DFT-PBEsol predicts that MnNi3TeSe3 (space group R3m) (remark: doubtful: the cells may be in different spin or electronic states, so their differences needn't come from the stated change) has an energy of mixing from MnNi3Se4 and MnNi3Te4 in the P-43m structure of -4.286 meV/atom.